DFT results

PBEsol run on B32 lithium aluminide (remark: not checked against measurements) finished: product of bulk resistivity and electron mean free path, ρ₀λ, for constant mean free path = 30.8 ×10⁻¹⁶ Ω m²